Relaxed structures from a DFT study of interstitial B at the Si core of the Lomer edge dislocation in SiC (F-43m)

They can include metastable forms and reference structures, such as a clean host or a free molecule. Learned potentials proposed many of the starting structures, and made any amorphous part.

The defect in the dipole's cell (BC280Si280, charge +1), relaxed in r2SCAN:
561
Lattice="15.3561 -15.482 -1.5404 15.3562 15.482 1.5401 0 0 12.3218" pbc="T T T"
Si 15.302 -13.821 0
C 13.91 -12.651 0.001
C 16.96 -12.723 -0.003
Si 15.742 -9.396 0.002
Si 18.82 -9.44 0
Si 12.733 -9.317 0.003
Si 9.725 -9.204 0.002
C 14.274 -8.264 0.003
C 17.312 -8.305 0.001
C 20.426 -8.344 0.002
C 8.185 -8.19 0.002
C 11.267 -8.204 0.003
Si 6.648 -5.156 -0.001
Si 9.724 -5.159 0.004
Si 12.741 -5.078 0.009
Si 15.743 -4.999 0.01
Si 18.823 -4.942 0.006
Si 21.968 -4.871 0.006
Si 25.12 -4.875 0.006
C 8.185 -4.169 0
C 11.201 -4.066 0.011
C 5.181 -4.046 -0.008
C 14.184 -3.929 0.018
C 17.224 -3.864 0.007
C 20.345 -3.79 0.005
C 26.745 -3.792 0.003
C 23.545 -3.691 0.004
Si 7.05 -1.034 -0.008
Si 9.353 -1.049 0.007
Si 4.161 -0.687 -0.013
Si 12.236 -0.711 0.012
Si 1.11 -0.589 -0.002
Si 15.274 -0.598 0.005
Si 18.368 -0.519 0.004
Si 28.723 -0.517 0.001
Si 21.556 -0.363 0.003
Si 25.534 -0.363 0.002
C 15.058 -14.906 1.54
Si 14.065 -11.563 1.542
Si 17.11 -11.63 1.539
C 18.75 -10.556 1.538
C 15.657 -10.487 1.541
C 12.672 -10.372 1.542
Si 8.184 -7.179 1.542
Si 11.267 -7.184 1.544
Si 14.285 -7.197 1.544
Si 17.323 -7.192 1.542
Si 20.427 -7.189 1.545
C 6.638 -6.168 1.541
C 9.729 -6.171 1.544
C 12.776 -6.121 1.547
C 15.791 -6.089 1.546
C 18.865 -6.071 1.542
C 21.987 -6.032 1.545
Si 8.187 -3.169 1.542
Si 5.252 -3.01 1.536
Si 11.13 -3.024 1.549
Si 17.105 -2.762 1.545
Si 20.261 -2.664 1.544
Si 26.827 -2.666 1.543
Si 23.544 -2.533 1.544
C 9.61 -2.051 1.548
C 6.772 -2.037 1.534
C 3.925 -1.756 1.532
C 15.475 -1.679 1.547
C 18.567 -1.614 1.545
C 28.522 -1.613 1.541
C 21.776 -1.48 1.544
C 25.313 -1.48 1.543
Si 6.204 1.438 1.513
Si 10.194 1.412 1.538
Si 3.029 1.595 1.536
Si 13.351 1.582 1.546
Si 16.43 1.656 1.544
Si 19.444 1.758 1.543
Si 27.642 1.759 1.542
Si 22.255 2.087 1.542
Si 24.83 2.088 1.542
C 8.174 2.413 1.487
C 4.767 2.661 1.531
C 11.61 2.65 1.547
C 14.772 2.752 1.545
C 17.82 2.829 1.544
C 20.702 3.05 1.542
C 26.383 3.051 1.542
C 23.542 3.325 1.542
Si 12.908 6.033 1.546
Si 15.987 6.084 1.544
Si 18.995 6.165 1.542
Si 22.001 6.278 1.542
C 8.187 7.119 1.549
C 11.301 7.128 1.545
C 14.415 7.173 1.543
C 17.454 7.22 1.542
C 20.46 7.28 1.541
Si 18.998 10.417 1.537
Si 12.906 10.531 1.544
Si 15.995 10.491 1.541
C 14.51 11.618 1.542
C 17.562 11.575 1.538
Si 23.542 -7.196 1.553
Si 14.055 -2.836 1.55
C 12.46 -1.774 1.555
Si 6.613 5.981 1.569
Si 9.759 5.973 1.57
Si 15.297 -13.821 3.081
C 13.905 -12.651 3.081
C 16.952 -12.722 3.079
Si 15.736 -9.394 3.081
Si 18.808 -9.431 3.077
Si 12.729 -9.317 3.082
Si 9.723 -9.204 3.082
C 14.269 -8.263 3.083
C 17.303 -8.3 3.079
C 20.413 -8.336 3.077
C 8.183 -8.191 3.082
C 11.264 -8.204 3.083
Si 6.647 -5.155 3.082
Si 9.722 -5.158 3.085
Si 12.736 -5.075 3.086
Si 15.737 -4.995 3.084
Si 18.821 -4.944 3.083
Si 21.965 -4.872 3.084
Si 25.119 -4.876 3.085
C 8.184 -4.166 3.085
C 11.198 -4.061 3.088
C 5.179 -4.047 3.079
C 14.172 -3.917 3.086
C 17.219 -3.863 3.084
C 20.341 -3.79 3.083
C 26.744 -3.792 3.083
C 23.543 -3.692 3.084
Si 7.04 -1.028 3.075
Si 9.342 -1.041 3.087
Si 4.167 -0.676 3.071
Si 12.217 -0.695 3.091
Si 1.113 -0.585 3.079
Si 15.265 -0.593 3.087
Si 18.364 -0.518 3.085
Si 28.724 -0.516 3.081
Si 21.554 -0.363 3.084
Si 25.533 -0.363 3.083
C 5.892 0.388 3.06
C 10.488 0.373 3.095
C 2.789 0.516 3.076
C 13.588 0.505 3.088
C 16.673 0.571 3.085
C 19.766 0.672 3.084
C 27.32 0.673 3.082
C 22.725 1.071 3.083
C 24.36 1.07 3.083
Si 8.176 3.598 3.095
Si 4.888 3.767 3.078
Si 11.477 3.752 3.093
Si 14.616 3.844 3.087
Si 17.662 3.917 3.084
Si 20.609 4.102 3.082
Si 26.473 4.102 3.082
Si 23.541 4.29 3.082
C 6.584 4.795 3.082
C 9.775 4.778 3.087
C 12.971 4.914 3.088
C 16.068 4.991 3.084
C 19.054 5.11 3.082
C 22.012 5.273 3.082
C 25.07 5.273 3.082
Si 11.293 8.277 3.092
Si 14.404 8.285 3.085
Si 17.445 8.289 3.081
Si 20.458 8.3 3.081
C 9.742 9.446 3.087
C 12.86 9.401 3.085
C 15.939 9.398 3.082
C 18.954 9.371 3.079
Si 14.627 12.721 3.081
Si 17.683 12.659 3.077
C 16.26 13.81 3.079
C 15.048 -14.908 4.62
Si 14.056 -11.562 4.622
Si 17.09 -11.628 4.619
C 15.643 -10.483 4.62
C 18.722 -10.542 4.615
C 12.666 -10.37 4.623
Si 8.184 -7.18 4.622
Si 11.268 -7.185 4.623
Si 14.283 -7.196 4.623
Si 17.318 -7.19 4.62
Si 20.422 -7.188 4.619
Si 23.536 -7.198 4.622
C 6.638 -6.17 4.62
C 9.73 -6.173 4.623
C 12.776 -6.12 4.624
C 15.787 -6.086 4.622
C 18.861 -6.07 4.622
C 21.983 -6.031 4.622
Si 8.186 -3.162 4.625
Si 5.253 -3.003 4.62
Si 11.13 -3.02 4.627
Si 14.058 -2.837 4.625
Si 17.107 -2.764 4.624
Si 20.261 -2.665 4.624
Si 26.826 -2.666 4.623
Si 23.543 -2.534 4.623
C 6.773 -2.023 4.626
C 9.609 -2.043 4.629
C 3.922 -1.754 4.612
C 12.466 -1.777 4.625
C 15.479 -1.681 4.625
C 18.568 -1.615 4.624
C 28.52 -1.613 4.621
C 21.776 -1.48 4.623
C 25.312 -1.48 4.623
Si 6.207 1.443 4.608
Si 3.024 1.597 4.617
Si 13.351 1.581 4.633
Si 16.431 1.655 4.627
Si 19.445 1.757 4.624
Si 27.639 1.759 4.622
Si 22.254 2.087 4.623
Si 24.829 2.088 4.623
C 8.145 2.405 4.615
C 11.608 2.646 4.634
C 4.755 2.664 4.615
C 14.772 2.751 4.628
C 17.821 2.829 4.624
C 20.701 3.051 4.623
C 26.381 3.051 4.623
C 23.541 3.325 4.623
Si 9.741 5.934 4.64
Si 6.591 5.974 4.622
Si 12.902 6.031 4.631
Si 15.985 6.084 4.624
Si 18.994 6.165 4.622
Si 22 6.278 4.622
C 8.178 7.11 4.628
C 11.29 7.117 4.63
C 14.413 7.172 4.625
C 17.454 7.22 4.621
C 20.459 7.279 4.621
Si 18.997 10.416 4.62
Si 12.906 10.532 4.624
Si 15.995 10.491 4.621
C 14.51 11.619 4.621
C 17.562 11.577 4.618
Si 10.185 1.412 4.655
Si 8.071 3.599 6.139
C 6.535 4.825 6.149
Si 15.278 -13.82 6.16
C 13.89 -12.65 6.162
C 16.908 -12.72 6.16
Si 15.732 -9.393 6.162
Si 18.801 -9.429 6.158
Si 12.728 -9.316 6.163
Si 9.723 -9.204 6.163
C 14.267 -8.261 6.164
C 17.299 -8.297 6.162
C 20.407 -8.333 6.163
C 8.184 -8.19 6.162
C 11.264 -8.203 6.164
Si 6.649 -5.157 6.16
Si 9.726 -5.16 6.162
Si 12.74 -5.077 6.163
Si 15.74 -4.997 6.162
Si 18.822 -4.945 6.163
Si 21.965 -4.872 6.162
Si 25.118 -4.876 6.162
C 8.187 -4.171 6.16
C 11.202 -4.064 6.163
C 5.179 -4.05 6.157
C 14.18 -3.922 6.161
C 17.223 -3.865 6.163
C 20.343 -3.79 6.163
C 26.743 -3.792 6.163
C 23.543 -3.692 6.163
Si 7.04 -1.004 6.167
Si 9.359 -1.037 6.176
Si 4.153 -0.676 6.151
Si 12.25 -0.713 6.169
Si 1.104 -0.586 6.158
Si 15.28 -0.598 6.168
Si 18.371 -0.52 6.165
Si 28.719 -0.517 6.161
Si 21.556 -0.363 6.164
Si 25.532 -0.363 6.163
C 10.559 0.332 6.183
C 5.862 0.397 6.154
C 2.77 0.514 6.157
C 13.616 0.494 6.17
C 16.686 0.568 6.166
C 19.772 0.671 6.164
C 27.315 0.672 6.162
C 22.726 1.071 6.163
C 24.359 1.07 6.163
Si 11.477 3.728 6.185
Si 4.844 3.78 6.152
Si 14.62 3.842 6.17
Si 17.664 3.917 6.165
Si 20.61 4.102 6.163
Si 26.469 4.103 6.163
Si 23.54 4.29 6.163
C 9.747 4.747 6.186
C 12.967 4.91 6.172
C 16.07 4.992 6.164
C 19.055 5.111 6.162
C 22.011 5.274 6.162
C 25.068 5.274 6.163
Si 11.292 8.278 6.165
Si 14.403 8.286 6.163
Si 17.443 8.288 6.161
Si 20.457 8.299 6.161
C 9.738 9.446 6.164
C 12.859 9.403 6.163
C 15.939 9.398 6.161
C 18.952 9.369 6.159
Si 14.626 12.721 6.161
Si 17.682 12.66 6.157
C 16.257 13.81 6.159
C 15.046 -14.909 7.701
Si 14.056 -11.562 7.702
Si 17.09 -11.628 7.698
C 15.644 -10.483 7.703
C 18.722 -10.54 7.704
C 12.667 -10.369 7.704
Si 8.185 -7.179 7.702
Si 11.269 -7.184 7.704
Si 14.284 -7.195 7.704
Si 17.319 -7.189 7.704
Si 20.422 -7.184 7.705
Si 23.536 -7.191 7.7
C 6.639 -6.17 7.7
C 9.732 -6.172 7.703
C 12.777 -6.118 7.705
C 15.789 -6.085 7.704
C 18.862 -6.069 7.705
C 21.983 -6.029 7.704
Si 8.194 -3.173 7.699
Si 5.253 -3.008 7.695
Si 11.147 -3.029 7.706
Si 14.076 -2.849 7.703
Si 17.115 -2.766 7.705
Si 20.265 -2.666 7.704
Si 26.825 -2.666 7.703
Si 23.544 -2.534 7.704
C 9.621 -2.061 7.703
C 6.782 -2.037 7.691
C 3.914 -1.766 7.685
C 12.498 -1.802 7.706
C 15.495 -1.688 7.706
C 18.577 -1.617 7.705
C 28.518 -1.614 7.702
C 21.779 -1.481 7.704
C 25.312 -1.48 7.703
Si 6.028 1.497 7.69
Si 2.968 1.605 7.696
Si 13.409 1.572 7.716
Si 16.452 1.653 7.708
Si 19.452 1.757 7.705
Si 27.632 1.759 7.703
Si 22.256 2.087 7.704
Si 24.828 2.088 7.703
C 7.66 2.601 7.71
C 11.714 2.621 7.724
C 4.62 2.681 7.694
C 14.81 2.749 7.71
C 17.834 2.83 7.705
C 20.706 3.052 7.703
C 26.377 3.052 7.703
C 23.541 3.325 7.703
Si 6.585 5.989 7.692
Si 9.739 5.956 7.695
Si 12.901 6.035 7.705
Si 15.985 6.085 7.704
Si 18.994 6.165 7.703
Si 22 6.278 7.703
C 8.172 7.12 7.702
C 11.291 7.126 7.702
C 14.414 7.174 7.704
C 17.454 7.22 7.702
C 20.459 7.279 7.702
Si 18.996 10.415 7.699
Si 12.905 10.532 7.702
Si 15.994 10.491 7.699
C 14.509 11.619 7.701
C 17.56 11.574 7.696
Si 10.447 1.253 7.834
B 8.65 1.821 8.572
Si 15.296 -13.824 9.24
C 13.907 -12.65 9.242
C 16.955 -12.723 9.238
Si 15.736 -9.392 9.244
Si 18.809 -9.428 9.245
Si 12.73 -9.316 9.244
Si 9.725 -9.203 9.244
C 14.27 -8.261 9.245
C 17.304 -8.298 9.246
C 8.185 -8.19 9.243
C 11.266 -8.203 9.245
Si 6.649 -5.157 9.24
Si 9.727 -5.16 9.244
Si 12.744 -5.077 9.247
Si 15.743 -4.998 9.247
Si 18.824 -4.944 9.246
Si 21.967 -4.872 9.245
Si 25.119 -4.875 9.244
C 8.188 -4.172 9.24
C 11.205 -4.064 9.248
C 5.18 -4.049 9.236
C 14.184 -3.923 9.25
C 17.227 -3.866 9.247
C 20.345 -3.79 9.245
C 26.744 -3.792 9.244
C 23.545 -3.691 9.245
Si 9.413 -1.055 9.244
Si 7.046 -1.014 9.209
Si 4.135 -0.697 9.22
Si 1.099 -0.589 9.239
Si 15.303 -0.602 9.249
Si 18.379 -0.521 9.246
Si 28.718 -0.518 9.242
Si 21.559 -0.363 9.244
Si 25.532 -0.363 9.244
C 5.817 0.344 9.188
C 2.764 0.508 9.233
C 16.705 0.565 9.247
C 19.779 0.671 9.245
C 27.315 0.672 9.243
C 22.728 1.071 9.244
C 24.361 1.071 9.244
Si 11.488 3.739 9.244
Si 4.84 3.782 9.235
Si 8.058 3.758 9.234
Si 14.624 3.843 9.246
Si 17.666 3.917 9.244
Si 20.611 4.103 9.244
Si 26.47 4.103 9.243
Si 23.541 4.29 9.243
C 9.745 4.799 9.231
C 12.97 4.92 9.248
C 16.072 4.994 9.246
C 19.056 5.112 9.243
C 22.012 5.274 9.243
C 25.069 5.274 9.244
Si 11.292 8.28 9.24
Si 14.404 8.287 9.243
Si 17.444 8.289 9.242
Si 20.458 8.299 9.241
C 9.739 9.448 9.244
C 12.859 9.403 9.243
C 15.939 9.398 9.241
C 18.953 9.369 9.24
Si 14.624 12.72 9.241
Si 17.678 12.654 9.234
C 16.254 13.807 9.239
C 20.409 -8.323 9.257
Si 12.333 -0.777 9.283
C 10.744 0.19 9.324
C 13.659 0.477 9.252
C 6.512 4.875 9.284
C 8.381 2.044 10.207
Si 10.264 1.339 10.744
Si 6.15 1.367 10.7
C 15.058 -14.907 10.781
Si 14.066 -11.562 10.783
Si 17.112 -11.632 10.78
C 18.76 -10.558 10.777
C 15.66 -10.487 10.782
C 12.673 -10.371 10.784
Si 8.185 -7.179 10.783
Si 11.27 -7.184 10.786
Si 14.286 -7.196 10.786
Si 17.323 -7.189 10.786
Si 20.424 -7.181 10.791
Si 23.542 -7.189 10.789
C 6.639 -6.17 10.781
C 9.732 -6.172 10.785
C 12.779 -6.119 10.788
C 15.791 -6.086 10.788
C 18.864 -6.067 10.79
C 21.987 -6.029 10.788
Si 8.191 -3.172 10.779
Si 5.258 -3.004 10.77
Si 11.145 -3.031 10.793
Si 14.082 -2.858 10.804
Si 17.116 -2.766 10.788
Si 20.266 -2.665 10.786
Si 26.826 -2.667 10.784
Si 23.545 -2.533 10.785
C 9.616 -2.061 10.792
C 6.785 -2.024 10.76
C 3.92 -1.762 10.771
C 12.51 -1.821 10.821
C 15.495 -1.689 10.79
C 18.577 -1.617 10.787
C 28.52 -1.614 10.783
C 21.78 -1.481 10.785
C 25.313 -1.48 10.784
Si 3.014 1.584 10.772
Si 13.375 1.57 10.782
Si 16.441 1.653 10.785
Si 19.449 1.757 10.784
Si 27.64 1.758 10.783
Si 22.256 2.088 10.784
Si 24.831 2.088 10.784
C 11.629 2.635 10.781
C 4.773 2.66 10.764
C 14.784 2.751 10.786
C 17.826 2.83 10.785
C 20.704 3.051 10.784
C 26.383 3.051 10.784
C 23.543 3.325 10.784
Si 6.588 6.018 10.796
Si 9.743 5.972 10.77
Si 12.905 6.037 10.785
Si 15.987 6.086 10.785
Si 18.995 6.166 10.783
Si 22.001 6.279 10.783
C 8.178 7.129 10.788
C 11.293 7.127 10.784
C 14.415 7.175 10.785
C 17.454 7.221 10.783
C 20.46 7.28 10.782
Si 18.996 10.415 10.779
Si 12.906 10.532 10.783
Si 15.994 10.491 10.781
C 14.509 11.618 10.782
C 17.561 11.575 10.778
C 5.9 0.382 12.292
C 10.515 0.351 12.334
C 2.79 0.513 12.317
C 13.598 0.499 12.329
C 16.679 0.569 12.327
C 19.769 0.672 12.325
C 27.321 0.673 12.323
C 22.727 1.07 12.324
C 24.361 1.07 12.324
Si 11.492 3.737 12.322
Si 4.89 3.754 12.316
Si 14.62 3.843 12.325
Si 17.664 3.917 12.325
Si 20.61 4.102 12.324
Si 26.474 4.103 12.324
Si 23.542 4.29 12.324
C 6.593 4.804 12.318
C 9.784 4.795 12.321
C 12.97 4.915 12.325
C 16.07 4.992 12.325
C 19.055 5.111 12.324
C 22.013 5.273 12.324
C 25.071 5.273 12.324
Si 11.294 8.282 12.325
Si 14.405 8.287 12.325
Si 17.444 8.289 12.323
Si 20.458 8.3 12.322
C 9.742 9.449 12.327
C 12.86 9.403 12.325
C 15.94 9.399 12.323
C 18.953 9.37 12.32
Si 14.625 12.719 12.323
Si 17.68 12.655 12.319
C 16.256 13.807 12.32
Si 8.195 3.768 12.504
